Within LDA, K$_{4}$Sc$_{14}$Se$_{21}$ in C2/m, no. 12 is found to have a shear modulus of 27 GPa and a Young's modulus (Y) of 68 GPa.

MgNiTi$_{3}$O$_{8}$ in R$\bar{3}$m, no. 166 was studied in r²SCAN+U, where its shear modulus equals 70 GPa and its Young's modulus (Y) equals 174 GPa.

Cs$_{7}$In$_{7}$Al$_{2}$S$_{16}$ in P1, no. 1 was studied in r²SCAN+rVV10, where its shear modulus equals 12 GPa and its Young's modulus (Y) equals 31 GPa.

Within r²SCAN, PtSnGe in P21 is found to have a shear modulus of 25 GPa and a Young's modulus (Y) of 69 GPa.

MgAl$_{2}$GeSb$_{4}$ in I$\bar{4}$2m, no. 121 was studied in r²SCAN+rVV10, where its shear modulus equals 26 GPa and its Young's modulus (Y) equals 67 GPa.

Within r²SCAN, Tl4Ru4O13 in F-43m is found to have a shear modulus of 82 GPa and a Young's modulus (Y) of 209 GPa.

Within r²SCAN, TaCu$_{2}$Si$_{2}$ in P$\bar{3}$m1, no. 164 is found to have a shear modulus of 19 GPa and a Young's modulus (Y) of 56 GPa.

Within r²SCAN, Ti$_{2}$TaSn$_{2}$C$_{2}$ in R$\bar{3}$m, no. 166 is found to have a shear modulus of 79.8 GPa and a Young's modulus (Y) of 202 GPa.

Within r²SCAN, KBiSi$_{2}$O$_{4}$ in P$\bar{3}$m1, no. 164 is found to have a shear modulus of 15 GPa and a Young's modulus (Y) of 40 GPa.

La$_{3}$TaSe$_{3}$S$_{4}$ in P6$_{3}$, no. 173 was studied in r²SCAN, where its shear modulus equals 20 GPa and its Young's modulus (Y) equals 54 GPa.

CsPa$_{3}$O$_{2}$N$_{4}$ in P2$_{1}$/m, no. 11 was studied in r²SCAN+rVV10, where its shear modulus equals 52 GPa and its Young's modulus (Y) equals 139 GPa.

Within r²SCAN+rVV10, pyrite-type zinc diselenide in Pa$\bar{3}$, no. 205 is found to have a shear modulus of 33 GPa and a Young's modulus (Y) of 86 GPa.